r²SCAN predicts that Al0.67Sc0.33N:B (8.33 cat%), layered hexagonal structure with the layers fixed flat (stress-free, Al28Sc16B4N48 SQS supercell, one configuration) (remark: not checked against measurements) has an E − E_wz of 146.1 meV per formula unit.
r²SCAN+rVV10 predicts that zinc blende GaN with In on 33.3% of the cation sites (stress-free, one quasi-random Ga32In16N48 cell) (remark: not checked against measurements) has an E − E_wz of 11.8 meV per formula unit.
PBEsol predicts that Nd-doped zinc-blende GaN (16.7% of cations replaced) (stress-free, Ga40Nd8N48 SQS supercell, one configuration) (remark: not checked against measurements) has an E − E_wz of 40.1 meV per formula unit.
HSE06 on r²SCAN+rVV10 geometries gives zinc blende AlN with Be on 12.5% of the cation sites and Si on 12.5% of the cation sites (stress-free, one quasi-random Al36Be6Si6N48 cell) (remark: not checked against measurements) an E − E_wz of 9.2 meV per formula unit.
r²SCAN predicts that Al0.67Sc0.33N:Lu (12.5 cat%), layered hexagonal structure with the layers fixed flat (stress-free, Al26Sc16Lu6N48 SQS supercell, one configuration) (remark: not checked against measurements) has an E − E_wz of 80.2 meV per formula unit.
HSE06 on r²SCAN+rVV10 geometries predicts that rock-salt GaN doped with 41.7 at.% Sc (cation basis) (stress-free, Ga28Sc20N48 SQS supercell, one configuration) (remark: the same calculation in r2SCAN+rVV10 missed its lab check) has an E − E_wz of 257.0 meV per formula unit.
LDA gives AlN:La (4.17 cat%), layered hexagonal structure with the layers fixed flat (stress-free, Al46La2N48 SQS supercell, one configuration) (remark: not checked against measurements) an E − E_wz of 225.8 meV per formula unit.
r²SCAN+rVV10 gives In-doped zinc-blende AlN (8.33% of cations replaced) (stress-free, Al44In4N48 SQS supercell, one configuration) (remark: not checked against measurements) an E − E_wz of 40.2 meV per formula unit.
HSE06 on r²SCAN+rVV10 geometries predicts that GaN in the flat-layer P6_3/mmc-type hexagonal structure (planarity imposed), cation sites 12.5% occupied by Si and 4.17% vacant for charge neutrality (stress-free, Ga40Si6N48 SQS supercell, one configuration) (remark: not checked against measurements) has an E − E_wz of 434.0 meV per formula unit.
r²SCAN predicts that rock salt AlN with Mg on 4.17% of the cation sites and Ta on 2.08% of the cation sites (stress-free, one quasi-random Al45Mg2TaN48 cell) (remark: the same calculation in r2SCAN+rVV10 missed its lab check) has an E − E_wz of 307.6 meV per formula unit.
r²SCAN gives rock salt AlN (variable-cell relaxation to zero stress) (remark: the same calculation in r2SCAN+rVV10 missed its lab check) an E − E_wz of 342.2 meV per formula unit.
LDA predicts that Sc-doped zinc-blende AlN (37.5% of cations replaced) (stress-free, Al30Sc18N48 SQS supercell, one configuration) (remark: not checked against measurements) has an E − E_wz of 109.6 meV per formula unit.
r²SCAN predicts that layered hexagonal (held flat) AlN with Y on 16.7% of the cation sites, with the dopants filling adjacent basal planes in turn (stress-free, Al40Y8N48 cell) (remark: not checked against measurements) has an E − E_wz of 246.9 meV per formula unit.
r²SCAN gives Sc-doped zinc-blende AlN (20.8% of cations replaced) (stress-free, Al38Sc10N48 SQS supercell, one configuration) (remark: not checked against measurements) an E − E_wz of 88.7 meV per formula unit.
PBEsol predicts that rock-salt ZnO doped with 8.33 at.% Be (cation basis) (stress-free, Zn44Be4O48 SQS supercell, one configuration) (remark: the same calculation in r2SCAN+rVV10 missed its lab check) has an E − E_wz of 278.5 meV per formula unit.
LDA predicts that hexagonal AlN (layered, basal planes fixed flat) with site occupancies of 8.33% Mg (cation) and 8.33% O (anion) (stress-free, Al44Mg4N44O4 SQS supercell, one configuration) (remark: not checked against measurements) has an E − E_wz of 144.8 meV per formula unit.
LDA predicts that rock salt AlN with Er on 25% of the cation sites (stress-free, one quasi-random Al36Er12N48 cell) (remark: the same calculation in r2SCAN+rVV10 missed its lab check) has an E − E_wz of 242.5 meV per formula unit.
HSE06 on r²SCAN+rVV10 geometries predicts that layered hexagonal (held flat) Al0.75Sc0.25N with Y on 16.7% of the cation sites (stress-free, one quasi-random Al28Sc12Y8N48 cell) (remark: not checked against measurements) has an E − E_wz of 112.4 meV per formula unit.
r²SCAN gives zinc blende AlN with Zn on 16.7% of the cation sites and Hf on 16.7% of the cation sites (stress-free, one quasi-random Al32Zn8Hf8N48 cell) (remark: not checked against measurements) an E − E_wz of 32.3 meV per formula unit.
HSE06 on r²SCAN+rVV10 geometries predicts that zinc blende AlN with Mg on 16.7% of the cation sites and Ta on 8.33% of the cation sites (stress-free, one quasi-random Al36Mg8Ta4N48 cell) (remark: not checked against measurements) has an E − E_wz of 125.8 meV per formula unit.
PBEsol predicts that rock-salt ZnO doped with 25 at.% Cd (cation basis) (stress-free, Zn36Cd12O48 SQS supercell, one configuration) (remark: the same calculation in r2SCAN+rVV10 missed its lab check) has an E − E_wz of 184.3 meV per formula unit.
PBEsol predicts that layered hexagonal (held flat) Ga0.75Sc0.25N with Y on 2.08% of the cation sites (stress-free, one quasi-random Ga35Sc12YN48 cell) (remark: not checked against measurements) has an E − E_wz of 237.2 meV per formula unit.
PBEsol predicts that hexagonal AlN (layered, basal planes fixed flat) with site occupancies of 8.33% Hf (cation) and 8.33% C (anion) (stress-free, Al44Hf4C4N44 SQS supercell, one configuration) (remark: not checked against measurements) has an E − E_wz of 153.2 meV per formula unit.
HSE06 on r²SCAN+rVV10 geometries predicts that zinc and titanium co-doped zinc blende AlN, 4.17 at.% Zn and 4.17 at.% Ti on the cation sublattice (stress-free, Al44Zn2Ti2N48 SQS supercell, one configuration) (remark: not checked against measurements) has an E − E_wz of 60.4 meV per formula unit.